1. BF3 adsorbed on the chlorine-terminated Si0.5Ge0.5(100) surface with a (2×1) dimer reconstruction and a single Cl on each dimer atom, undissociated, 0.82 molecules/nm²: RPBE-D3//r²SCAN+rVV10 (remark: not checked against measurements; one random arrangement of the alloy) ΔE_ads (negative means binding) -0.11 eV
2. α-quartz SiO2 [P3221], Pd on Si's site, net spin 0 μB at charge -2 and 1 μB at charge -3: HISS (remark: an unsure charge correction; a lower state was found) configuration-coordinate difference ΔQ between the q = -2 and q = -3 equilibrium geometries 10.12 amu^½ Å, peak atomic displacement for the -2/-3 charge-state pair 1.10 Å
3. L10 ZnPt: r²SCAN with spin–orbit coupling + Boltzmann transport (remark: the same calculation in r2SCAN missed its lab check) electrical resistivity due to phonon scattering at 673 K, current along a 9.41 uOhm cm, ρph along the c axis at 673 K 6.62 uOhm cm, ρph,avg at 673 K (average over directions) 8.25 uOhm cm
4. m-HfO2, W_Hf-C_O associate, charge -2, at a 4-fold site of O, C1 symmetry, local vibrational mode: the only one: r²SCAN (remark: its lab check passed, but had no case like this; may lie within the host's longitudinal optical band) harmonic isotope shift ν(¹³C) − ν(¹²C) for substitution of the defect C atom -27.1 cm⁻¹
5. O adsorbed on Al/Sc-terminated Al3Sc(111), O adlayer at 4.6 at./nm² (4 at./cell), energetically preferred site of the most weakly held atom, rest of the layer still on the surface: rev-vdW-DF2 lowest of the three vibrational frequencies of O (host atoms fixed) 389 cm⁻¹, second lowest of the three O normal-mode frequencies in a rigid host 426 cm⁻¹, highest of the three vibrational frequencies of O (host atoms fixed) 476 cm⁻¹
6. α-PbO2-type TiO2 with 2 In for Ti and 1 Mo for Ti in 8 formula units, lowest arrangement found, stress-free: LDA (remark: the same calculation in r2SCAN+rVV10 missed its lab check; these methods wrongly put other TiO2 phases below rutile; the α-PbO2-type cell's phonons weren't tested) total-energy difference (this phase minus rutile) -79.1 meV per formula unit
7. anatase cell of 8 TiO2 units with gallium replacing 1 of the titanium atoms and 1 Li in the interstices, most stable configuration found, fully relaxed cell, P222 symmetry, ideal anatase axes with a ≤ b: PBEsol on r²SCAN+rVV10 geometries (remark: not checked against measurements) average titanium Born charge along a 6.39 e, average Z*bb(Ti) 6.39 e, average dynamical effective charge of titanium in the c direction 5.49 e, average gallium Born charge along a 3.82 e, average Z*bb(Ga) 3.82 e, average dynamical effective charge of gallium in the c direction 3.92 e
8. clean (110)-oriented InP surface, Hf atom (bonded to 4 Cl, and to P of the surface) of intact adsorbed HfCl4, coverage = 0.68/nm2: r²SCAN on r²SCAN+rVV10 geometries ground-state partial charge on Hf from Bader analysis 2.25 e
9. the gas-phase dissociation Cd(OH)2⁺ → Cd(OH) + OH⁺: ωB97M-V//ωB97X-D3(BJ) (remark: not checked against measurements) 0 K dissociation energy 6.15 eV
10. CO adlayer on Si-terminated NbSi2(10-12), simulation cell of 1.53 nm² in the surface plane: RPBE//rev-vdW-DF2 (remark: not checked against measurements) adsorption energy per adsorbate averaged over the adlayer, 0.7 per square nanometre, negative if bound -1.02 eV, adsorption energy per adsorbate averaged over the adlayer, 2.0 per square nanometre, negative if bound -0.95 eV, adsorption energy per adsorbate averaged over the adlayer, 3.9 per square nanometre, negative if bound -0.84 eV, adsorption energy per adsorbate averaged over the adlayer, 5.9 per square nanometre, negative if bound -0.72 eV, adsorption energy per adsorbate averaged over the adlayer, 6.5 per square nanometre, negative if bound -0.64 eV, adsorption energy per adsorbate averaged over the adlayer, 7.8 per square nanometre, negative if bound -0.54 eV
11. TiC [Fm-3m], vacancy-mediated copper diffusion, at a Ti lattice site with a paired Ti vacancy, rich limits bounded by the pure elements or by spontaneously forming vacancies, no competing compounds included: optB86b-vdW on r²SCAN geometries (remark: the same calculation in r2SCAN missed its lab check; a lower path may be missing; diffusion in real samples may be far faster) Q with thermal equilibrium vacancies (Ti-rich limit) 7.30 eV, Q with thermal equilibrium vacancies (C-rich limit) 6.44 eV
12. TiSi2 [Fddd], point defect Nb_Si, lattice parameters ordered a < b < c: RPBE (remark: not checked against measurements) E_f − E_f,min for Nb sites, Ti-rich limit bounded by zero native defect formation energy 0.66 eV, E_f − E_f,min for Nb sites, Si-rich limit bounded by zero native defect formation energy 5.71 eV, formation energy relative to the most stable Nb site, at the midpoint of the chemical potential range 3.19 eV
13. V_O in a-In2O3, simulation cell of 180 atoms, sample ID 5: HSE (remark: a learned potential made the glass; not checked against measurements; the RPA puts such levels lower in energy) energy separation EC − ET for the +2/0 transition between the lowest-energy sites of the two charge states -0.75 eV
14. model 2 of the a-SiO2/a-InGaZnO4 interface with a nearby oxygen vacancy, 5.2 Å from interface 1 in a-InGaZnO4, coordinated by 1 Ga, 1 In and 2 Zn: HISS (remark: one site in one model; shallow levels aren't counted; a nearby site is lower; a lower state of another sort isn't counted; a lower structure may be missing) preferred charge state for a Fermi level at the valence band top of amorphous InGaZnO4 2 e, equilibrium defect charge in the n-type limit, EF = EC of amorphous InGaZnO4 0.00 e
15. monoclinic HfO2 (space group P21/c) with zirconium at a cation fraction of 75% filling one adjacent cation plane after another, the planes being normal to the polar phase's a axis, Zr24Hf8O64 cell at its equilibrium lattice parameters: GGA-PBEsol average clamped static dielectric constant 20.0, minimum principal static dielectric constant (clamped, constant strain) 16.4, ε2^S (static, ε1^S ≤ ε2^S ≤ ε3^S, principal values) 20.8, ε_max^S (static, largest principal value) 22.9
16. amorphous Si3N4 with 4.3 NH2 and 4.3 NH per nm², reaction [C5H7O2]* + Ru(dmbd)(CO)3 → [C5H7O2]Ru(dmbd)(CO)2* + CO (Ru(dmbd)(CO)3 = tricarbonyl(2,3-dimethylbutadiene)ruthenium) at a full inhibitor layer of acetylacetone (enol) (bound by Hacac + NH2* → C5H7O2* + NH3; 3.4 per nm²), less one molecule per cell,, 1.16 nm² cell, gas at 10 Pa: transition-state theory on optB88-vdW//r²SCAN+rVV10 (remark: not checked against measurements; an unconfirmed saddle; its edge-sharing tetrahedra may be unusually reactive; one patch of a glass that a learned potential made; the slab has a lower form; with estimated vibrations) log10 of the net rate per site in s⁻¹ at 150 °C, ignoring competing reactions -11.5, log10 of the net rate per site in s⁻¹ at 250 °C, ignoring competing reactions -9.4, log10 of the net rate per site in s⁻¹ at 350 °C, ignoring competing reactions -7.9